Calculated properties

ordered Ge$_{0.2}$Si$_{0.8}$ (R3m) (+1.5% [11-20] uniaxial strain) was studied in SevenNet-l3i5 (machine-learned potential), where its volume per atom equals 21 Å³/atom.

Within MACE-MPA-0+D3(BJ) (machine-learned potential), ordered Ge$_{2.5}$Si$_{0.5}$N$_4$ (I-4) (under biaxial strain of -3% in the (001) plane) is found to have a volume per atom of 11 Å³/atom.

ordered W$_{0.125}$Mo$_{0.875}$N (P2/m) (under biaxial strain of +0.5% in the (100) plane) was studied in PBE, where its cell parameter a equals 4.938 Å, its cell parameter along the b axis equals 2.871 Å, its cell length c equals 11.47 Å, its density ρ equals 9.881 g/cm3, its mean nearest-neighbour distance equals 2.179 Å and its shortest center-to-vertex distance in the Mo coordination polyhedron equals 2.175 Å.

Within PBEsol, TiN (titanium nitride) is found to have a K$_0$ of 302 GPa. Experimentally, TiN (Fm-3m) has a bulk modulus of 325 GPa (cubic).

Within r²SCAN, ordered NbW$_{0.75}$Mo$_{0.25}$ (Pm) is found to have a shortest center-to-vertex distance in the W coordination polyhedron of 2.759 Å and a maximum distance from W to its first-shell neighbors of 2.819 Å.

Within PET-MAD-S 1.6 (machine-learned potential), B$_2$NP (P3m1) ((11-20)-plane biaxial strain: +2%, cell clamped out of plane) (remark: without LO-TO splitting) is found to have a highest phonon wavenumber at q = 0 (without LO–TO splitting) of 952 cm^-1.

Within SevenNet-l3i5 (machine-learned potential), LuIn$_2$GaO$_6$ (lutetium indium gallium oxide) (R3) is found to have an arithmetic mean of the Voigt and Reuss shear moduli of 64.61 GPa, a modulus of elasticity (Hill average) of 171.3 GPa, an elastic modulus C$_{11}$ of 275.6 GPa, an elastic modulus C$_{12}$ of 141.1 GPa, an elastic modulus C$_{13}$ of 109.0 GPa and an elastic modulus C$_{33}$ of 221.9 GPa.

Within HSE06@PBE, InYAl2N4 (Pmm2) is found to have a calculated band gap of 1.5 eV.

KCrH$_3$ (potassium chromium hydride) (Pm-3m) was studied in PBEsol, where its volume per atom equals 11 Å³/atom.

Within revTPSS, intermetallic CoPd (P-6m2) is found to have a calculated band gap of 0.0 eV. In the lab, Pd0.5Co0.5 (alloy) shows a band gap of 0 eV (metallic, no gap).

Within PET-OMat-S (machine-learned potential), intermetallic Fe$_2$CoNi (P4/mmm) (under biaxial strain of +1% in the (001) plane) is found to have an E$_{strained}$ − E$_{unstrained}$ of 1.051 meV atom⁻¹ and a mean in-plane stress (negative in compression) of 1.299 GPa.

Within PET-OMat-S (machine-learned potential), TiTa$_8$AlC$_6$ (titanium tantalum aluminum carbide) (P-6m2) (-3% [11-20] uniaxial strain) is found to have a volume per atom of 13 Å³/atom.